Computed values

Task: estimate the HSE06 on r2SCAN geometries result for an O atom (bonded to 1 In, 1 Ga and 2 Zn; to 1 In, 2 Ga and 1 Zn without the defect; 3.52 Å from the defect) at an O vacancy holding two H (charge +2; as one H on metal and a hydroxyl; the missing O was bonded to 2 In and 1 Zn; nearest metals In at 2.0 Å, In at 2.3 Å, Zn at 2.7 Å, Ga at 3.4 Å and Ga at 3.6 Å) in am-InGaZnO<sub>4</sub> (remark: such values missed their lab check; a learned potential made the glass; the structure isn't a minimum in HSE06).
Answer: quadrupole coupling C_Q of ¹⁷O -2.74 MHz